Simulation summary

1. orthorhombic CaGeO₃ perovskite: AM05 isotropic shear modulus 106 GPa, isotropic Young's modulus 266 GPa, isotropic Poisson's ratio 0.254, elastic constant C11 306 GPa, elastic constant C12 114 GPa, elastic constant C13 106 GPa [observed: shear modulus = 109 GPa (perovskite, isotropic aggregate value)]